With r2SCAN+rVV10, we obtain for antipolar orthorhombic (Pbca) ZrO2 with Mg on 6.25% of the cation sites and compensating vacancies on 3.12% of the O sites (clamped to the polar phase's (001) plane at 0% biaxial strain, in its own lowest orientation, one quasi-random Zr30Mg2O62 cell) (remark: not checked against measurements) a calculated band gap Eg (counting any defect levels) of 4.13 eV.
With DD-PBE0 + transition-state theory with r2SCAN prefactors, we obtain for interstitial H in amorphous In-Hf-Zn oxide (In:Hf:Zn = 3:1:2) (145-atom sample no. 4) (remark: a learned potential made the glass; the activation energy is too high, to judge by measurements on In-Ga-Zn oxides) an activation energy of the defect's diffusivity at charge +1, 100 to 400 °C of 1.17 eV and a log10 of the diffusion pre-exponential factor D0 in cm²/s, charge state +1, 100 to 400 °C of -2.5.
With RPBE on r2SCAN geometries, we obtain for gallium diffusing interstitially in hafnium(IV) carbide (HfC) in Fm-3m, No. 225 (remark: not checked against measurements) an activation energy for migration in three dimensions of 1.81 eV and a solution energy at the highest saddle point, relative to bulk Ga of 8.76 eV.
With hybrid DFT (HSE06), we obtain for a germanium vacancy (V_Ge) near the interface of SiO2 with (001)-oriented Si0.75Ge0.25 biaxially strained to match silicon (Si0.75Ge0.25 side of interface 2, d = 4.7 Å, NN = 1 Ge + 3 Si) (remark: one site in one model) a net spin moment of the cell at charge +1 of 1 μB, a min. Si-Ge distance across vacancy (charge state +1) of 2.99 angstrom and a Hirshfeld spin population of the most spin-polarized atom, Si, charge state +1 of 0.44 μB.
Calculations on the decomposition of surface-bound MoOCl3 to surface-bound MoCl3 and O on Mo(110) with 14.3 coadsorbed Al atoms per nm² (1.12 nm² surface supercell) with r2SCAN+rVV10//rev-vdW-DF2 (remark: the same calculation in rev-vdW-DF2 missed its lab check on clean surfaces' barriers; it may split as it lands; further bonds break past the saddle) yield an activation barrier relative to the adsorbed reactant of 0.23 eV.
With hybrid DFT (HSE06), we obtain for a complex of a titanium substitutional on hafnium and an oxygen-site vacancy (Ti_Hf–V_O) in baddeleyite-type hafnium(IV) oxide (O sublattice position coordinated by 4 Hf atoms, mean separation 2.20 Å, total spin magnetization 1 μB (charge state -1), 2 μB (charge state -2)) (remark: such values missed their lab check) a Franck–Condon shift dFC in charge state -1, from the geometry of charge state -2 of 0.83 eV, a Huang–Rhys S of the final charge state -1 after a vertical transition at the geometry of charge state -2 of 17, an effective phonon energy ħΩ in charge state -1, along the -1/-2 configuration coordinate of 41 meV, a Franck–Condon shift dFC in charge state -2, from the geometry of charge state -1 of 0.78 eV, a Huang–Rhys S of the final charge state -2 after a vertical transition at the geometry of charge state -1 of 16 and an effective phonon energy ħΩ in charge state -2, along the -1/-2 configuration coordinate of 39 meV.
Calculations on a shorted capacitor of polar (Pca21) Hf0.5Zr0.5O2 (111) between Ru(0001) electrodes (6 cation planes thick, ordered alloy, hcp Ru strained to fit the film, abrupt single-domain model, polarization counted from cubic fluorite, with Mg in place of all the outermost cations and 1 O removed for each outermost cation at its top interface, polarized away from the top interface, at the interface that the polarization points away from) with r2SCAN+rVV10 (remark: not checked against measurements; the film reconstructed here) yield an area-normalised count of contacts from film oxygen to electrode ruthenium of 8.8 per nm², a minimum distance between O in the film and Ru in the electrode of 2.17 angstrom, a mean interfacial bond length between film O and electrode Ru of 2.20 angstrom, an area-normalised count of contacts from film magnesium to electrode ruthenium of 19.9 per nm², a minimum distance between Mg in the film and Ru in the electrode of 2.72 angstrom and a mean interfacial bond length between film Mg and electrode Ru of 3.00 angstrom.
Calculations on one impact of a neutral 25 eV He atom on rearranged configuration of F- and NH-bearing amorphous Si3N4 (incident along the surface normal, on a trajectory passing 1.77 Å from the H atom 0.7 Å above the top and 1.30 Å from the N atom at the top, substrate at 0 K, at the moment of maximum force on the projectile) with r2SCAN molecular dynamics (remark: one trajectory, not a mean; a learned potential made the glass) yield a force felt by the impacting particle of 31.5 eV/Å, a nearest-neighbour projectile–Si separation dNN of 1.05 angstrom, a vertical distance of the projectile below the host's top atom (negative above it) of 0.72 angstrom and an instantaneous projectile kinetic energy of 9.66 eV.
Calculations on cleavage along a (0001) plane doped with Os at Ru sites in elemental ruthenium (Ru) in P63/mmc, No. 194 (Γ_Os = 3.95 nm⁻² (1 per 4 primitive 2D cells), cell charge q = 0, cleavage between atomic planes spaced by 2.13 Å, pre-cleavage state with Os in the host) with DFT (r2SCAN) (remark: estimated from the stress that remains) yield a dilation normal to the plane of the sheet of 0.02 angstrom.
With DD-PBE0, we obtain for nitrogen substituting for oxygen in amorphous indium zinc oxide with In:Zn = 5:1 (O site originally coordinated by three In atoms at 2.04, 2.07 and 2.11 Å) (remark: a learned potential made the glass; not checked against measurements, and a related check on crystals missed; a single hole may be bound too weakly; one site in one model; includes a lasting rearrangement of the glass) a trap depth Ec − Et (0/-) of 0.18 eV and a trap level Et − Ev (0/-) of 2.30 eV.
Calculations on the reaction Si-O + H2S → Si-SH + H-O of one molecule with one Si-O bond in amorphous SiO2 with one OH group to six Si (modelled as Si36O75H6) (at one 1.59 Å bond picked as typical, with the attacked Si bonded to 4 O, and the leaving O to 2 Si at an angle of 172° to the bond) with rev-vdW-DF2 on r2SCAN+rVV10 geometries (remark: the same calculation in r2SCAN+rVV10 missed its lab check on reaction energies; the glass is a bond-switching model; the attacked bond doesn't fully break) yield an energy of reaction from the separated gas molecule and glass, negative when energetically favored of 1.58 eV.
With hybrid DFT (HSE06), we obtain for a complex of a fluorine substitutional on oxygen and a nitrogen substitutional on oxygen (F_O–N_O) in cubic yttrium sesquioxide in Ia-3, No. 206 (charge -1, spin 1/2, about C1 symmetry, nucleus: N with 4 Y at 2.22 to 2.29 Å, part of the defect, 4.83 Å from the atom with the most spin) (remark: this charge is never the stable one) an a_iso(¹⁴N) of 0.20 MHz, a ¹⁴N anisotropic hyperfine constant b (A∥ = a + 2b) of 0.04 MHz, a ¹⁴N nuclear quadrupole coupling constant of -0.57 MHz, an EFG asymmetry (Vxx − Vyy)/Vzz of 0.82 and a Voronoi atomic spin population ρ of 0.000 electrons.
With DFT-PBEsol, we obtain for a single Ni adatom on Ir(111) under 1.5% of biaxial tension (remark: the same calculation in r2SCAN+rVV10 missed its lab check on metal adatoms; functionals disagree on its spin) an adsorption energy referenced to the isolated gas-phase atom (negative if bound) of -4.709 eV.
With DD-PBE0 on HSE06 geometries, we obtain for interstitial beryllium (Be_i) in diamond cubic elemental silicon (charge +1, spin 1/2, about D3d symmetry, nucleus: Si with 4 Si at 2.35 to 2.36 Å, 5.25 Å from the atom with the most spin, mean of 6 alike) a Voronoi atomic spin population ρ of 0.005 electrons.
Calculations on atomic Cl adsorbed on Si-terminated tetragonal MoSi2(112) precovered with 1.8 C6H6 per nm² (1.65 nm² cell) with optB88-vdW//rev-vdW-DF2 (remark: the same calculation in rev-vdW-DF2 missed its lab check on clean surfaces; an adsorbed state may be short-lived; the clean surface's cell may differ in width) yield a coverage-induced change in adsorption energy from the clean surface (positive if weaker) of 0.06 eV.
With hybrid DFT (HSE06), we obtain for an N vacancy with added H and F near the interface of Al2O3 on GaN(0001) (1.5 Å into the GaN from its (0001) gallium-face interface with Al2O3 (interface 1)) (remark: one site in one model; a metastable level; this method missed its lab check) an Et − Ev (0/-1), GaN of 2.12 eV.
With r2SCAN on HSE06 geometries, we obtain for Pd on Ge's site in rutile GeO2 in P42/mnm (charge -1, spin 1/2, about C2h symmetry, nucleus: Ge with 6 O at 1.80 to 1.92 Å, 3.47 Å from the atom with the most spin, mean of 4 alike) (remark: the isotropic part lacks core polarization) an isotropic component of the germanium-73 hyperfine tensor of -10.5 MHz and a ⁷³Ge anisotropic hf coupling A_aniso (A∥ = A_iso + 2A_aniso) of -0.39 MHz.
With PBEsol on HSE06 geometries, we obtain for interstitial vanadium in germanium-I (at the measured lattice, charge +1, spin 2, about Td symmetry, nucleus: Ge with 4 Ge at 2.43 to 2.51 Å and 1 V at 2.57 Å, 2.57 Å from the atom with the most spin, mean of 4 alike) (remark: not a gapped ground state in this method; the isotropic part lacks core polarization) an isotropic component of the germanium-73 hyperfine tensor of 0.45 MHz and a ⁷³Ge anisotropic hf coupling A_aniso (A∥ = A_iso + 2A_aniso) of 0.14 MHz.
Calculations on an In atom (bonded to 5 O at 2.05 to 2.23 Å and 1 F at 2.20 Å; bonded to the added F; 2.6 Å into the amorphous InGaZnO4 from the interface) at an O vacancy with added F (charge +1; 3.5 Å into the amorphous InGaZnO4 from the interface) in a stack of amorphous InGaZnO4 capped with amorphous SiO2 (model no. 2) with r2SCAN ΔSCF on HSE06 geometries (remark: atoms' shifts narrowly missed their lab check; one small model of the interface) yield a ΔEB(In 3d) referenced to the average line position inside the a-InGaZnO4 layer without the defect of 0.73 eV.
With ωB97M-V/SMD//B3LYP-D4, we obtain for the third transition state in the aqueous cleavage of the Si-O bond of SiF3-OSi(OH)3 (a cluster model of SiO2) by water (helped by acetic acid) (3 further explicit waters, etchant at 1 mol/L, associative path; at this point: 2 H transfers) a Wiberg index of the scissile Si–O bond to the leaving group of 0.43, an IAO-derived charge of the silicon center of 1.97 e and an IAO atomic charge on the departing O atom of -0.89 e.
With one-shot HSE06 on r2SCAN+rVV10 orbitals and geometries, we obtain for a free-standing (100) slab of nonpolar orthorhombic (Pbcn) ZrO2 with 6 cation layers (reference cell for hkl: 5.0 × 5.6 × 5.2 Å, O → NH substitutions per face: 1 per 29 Å²) (remark: not checked against measurements; the Pbcn crystal isn't quite a minimum; the bare film is only metastable; it may have no barrier to the lower form; only metastable) a ΔE per O → NH substitution vs. the bare slab (NH3 in, H2O out, negative if favorable) of 0.749 eV.
Calculations on the reaction W-O + H2 → W-H + H-O of one molecule with one W-O bond in amorphous-phase WO3 (at one 1.7 Å bond picked for a low product, with the attacked W bonded to 4 O, and the leaving O to 1 W, at the transition state) with r2SCAN+rVV10 (remark: a learned potential made the glass; its cells are open ones, with large voids; reducing the cations instead may be far more favourable; the attacked bond doesn't fully break) yield a magnitude of the imaginary frequency with all other glass atoms fixed of 1384 cm-1, a W–O distance (attacked atom to leaving atom) of 1.81 angstrom, a W···H separation of the attacked centre and the guest molecule's attacking atom of 1.87 angstrom, an attacking hydrogen–transferred hydrogen separation of 1.20 angstrom and a r(leaving O···transferred H) of 1.18 angstrom.
Calculations on the surface step SiH4* + Cl* → SiH3* + HCl* on the Si/Ti-terminated (131) surface of C54 TiSi2, indexed with a < b < c with optB88-vdW//rev-vdW-DF2 (remark: the same calculation in rev-vdW-DF2 missed its lab check; the path's real top is probably higher; probably too high; only an estimate, as no saddle converged; a reactant or product has no intact minimum) yield an Ea relative to separately adsorbed reactants of 1.90 eV.
With DFT (r2SCAN), we obtain for an O atom (bonded to 2 In, 1 Ga and 1 Zn; 3.24 Å from the defect) at an O vacancy (charge 0; the missing O was bonded to 1 In, 1 Ga and 1 Zn; nearest metals Zn at 1.5 Å, In at 1.6 Å, Ga at 2.6 Å, Ga at 3.3 Å and In at 3.7 Å) in amorphous InGaZnO4 (cooled at 3 K/ps) (remark: such values missed their lab check; a learned potential made the glass) a C_Q(¹⁷O) of 1.87 MHz and an electric-field-gradient (EFG) asymmetry η of 0.38.
Calculations on randomly distributed C interstitials in cobalt monoaluminide (CoAl) in Pm-3m, No. 221 (concentration of 6.1 per 100 lattice sites, magnetic moments initialized parallel) with DFT-PBEsol (remark: not fully relaxed) yield a shortest C–C distance of 2.84 angstrom, a shortest C–Al distance of 1.94 angstrom, a shortest C–Co distance of 1.68 angstrom, a shortest Al–Al distance of 2.61 angstrom, a shortest Al–Co distance of 2.32 angstrom and a shortest Co–Co distance of 2.50 angstrom.
Calculations on a single Pt atom adsorbed at a close-packed step of Ni(100) with r2SCAN+rVV10 (remark: this method missed its lab check on metal adatoms) yield an adatom adsorption energy at the lower step edge, referenced to the isolated atom (negative if bound) of -6.249 eV.
With DFT (r2SCAN), we obtain for Pd on Al's site in YAG (Y3Al5O12) in Ia-3d (on the 16a site with 6 O neighbours at a mean 1.92 Å) a shortest Pd–O bond length, q = -2 of 2.22 angstrom, a displacement of Pd from the lattice site in charge state -2 of 0.02 angstrom, a shortest Pd–O bond length, q = -3 of 2.06 angstrom and a displacement of Pd from the lattice site in charge state -3 of 1.06 angstrom.
With DFT (r2SCAN), we obtain for an O atom (bonded to 2 In and 2 Ga; 2.80 Å from the defect) at an O vacancy (charge +2; the missing O was bonded to 1 In and 2 Ga; nearest metals Ga at 2.1 Å, Ga at 2.2 Å, In at 2.8 Å, In at 3.4 Å and In at 3.5 Å) in amorphous InGaZnO_x (In/Ga/Zn molar ratio 3/1/1) (remark: such values missed their lab check; a learned potential made the glass) a C_Q(¹⁷O) of 2.52 MHz and an electric-field-gradient (EFG) asymmetry η of 0.57.
Calculations on a top Hf atom (originally bonded to 6 F; already out on the surface, 6.3 Å from its lattice site) carrying 3 acnac (the surface has 3 F fewer; acnac = 4-iminopent-2-en-2-olate) on HfO2(-111) (monoclinic, fluorinated surface, 18.3 F/nm²) (surface: rebuilt, cell area: 1.31 nm²) with r2SCAN+rVV10 (remark: crowded by its periodic images; includes a rearrangement of the surface; the surface has many rebuilt forms, and lower ones may exist; the surface is metastable, as it has a lower form) yield a QTAIM charge of the Hf atom of 2.75 e, a net Bader charge of all ligands of -1.70 e, an outward relaxation of the Hf atom of 0.07 angstrom, a shortest Hf-surface bond distance, d_min of 2.17 angstrom and a Nb(Hf–surface), remaining of 2.
With r2SCAN + T-matrix and Boltzmann transport, we obtain for an iron substitutional on gallium (Fe_Ga) in corundum-type gallium sesquioxide (charge state +2, 3 unpaired electrons, free-carrier scattering neglected, directionally averaged) (remark: this method missed its lab check on dopants that give free carriers; the defect's scattering is probably a little low; leaves out scattering by the defect's spin or reorientation) a number density of defects degrading the 300 K lattice thermal conductivity by 10% of 1.1e+20 cm⁻³.
With RPBE, we obtain for hafnium diboride (HfB2) in P6/mmm, No. 191 (AlB2 structure, sheared on the (10-10) plane in the [-12-10] direction, all other stresses zero) (remark: the same calculation in r2SCAN missed its lab check) an ideal shear strength τ_max (first peak of true stress vs. strain) of 38.4 GPa.
Calculations on RuH2(PF3)4 on the Al-terminated (100) surface of RuAl precovered with 13.6 H/nm² (1.61 nm² surface supercell) with r2SCAN+rVV10//rev-vdW-DF2 (remark: the same calculation in rev-vdW-DF2 missed its lab check on clean surfaces; an adsorbed state may be short-lived; it may split as it lands) yield an energy of adsorption (negative = exothermic) of -1.54 eV.